MoMn2Al (space group Fm-3m); PBEsol+DMFT; largest screened d-shell local moment in the paramagnetic phase: 1.324 μ_B; largest instantaneous d-shell magnetic moment: 2.428 μ_B